DFT results

Within HSE06, NbCo2Si2 (space group I4/mmm) (biaxially strained by +2.4% in the (100) plane, cell otherwise fixed) is found to have a mean density of states in a window of roughly ±0.2 eV centred on EF of 0.352 states/eV per atom, a strain energy of 23.01 meV/atom and a half-trace of the in-plane stress tensor (compression negative) of 11.65 GPa.
Within PBEsol, SnGe3 (space group R3m) is found to have a mean density of states in a window of roughly ±0.2 eV centred on EF of 0.068 states/eV per atom.
Mn3Ta2Ti (space group P4/mmm) was studied in optB88-vdW, where its mean density of states in a window of roughly ±0.2 eV centred on EF equals 0.746 states/eV per atom and its maximum local spin moment equals 0.012 μB.
Ba2Sb (space group Fm-3m) was studied in AM05, where its mean density of states in a window of roughly ±0.2 eV centred on EF equals 0.866 states/eV per atom and its average electron speed at the Fermi level equals 3.290 10⁵ m/s.
AlPb2Ir3 (space group P4/mmm) was studied in r²SCAN, where its mean density of states in a window of roughly ±0.2 eV centred on EF equals 0.406 states/eV per atom.
Ga3PdIr2 (space group P4/mmm) (under +1.5% shear between [100] and [001]) was studied in r²SCAN, where its mean density of states in a window of roughly ±0.2 eV centred on EF equals 0.221 states/eV per atom, its strain energy equals 0.442 meV/atom and its τ equals 0.713 GPa.
Nb3Ta2Ti (space group P4/mmm) (ε_[110] = +1.5%, uniaxial) was studied in optB86b-vdW, where its mean density of states in a window of roughly ±0.2 eV centred on EF equals 1.692 states/eV per atom.
Within r²SCAN+rVV10, CsCl-type FeCo (under biaxial strain of +2.4% in the (110) plane) is found to have a mean density of states in a window of roughly ±0.2 eV centred on EF of 0.316 states/eV per atom, an average electron speed at the Fermi level of 6.880 10⁵ m/s, a spin polarisation near the Fermi level of -17.81 %, a maximum local spin moment of 3.125 μB, a strain energy of 16.21 meV/atom and a half-trace of the in-plane stress tensor (compression negative) of 9.238 GPa. Experimentally, unstrained FeCo (Pm-3m) has an ordered moment of 2.9 μB (for Fe).